Computed values

## Y3ScNi4Bi4 [P-43m]
GGA-PBEsol results
bulk modulus: 92 GPa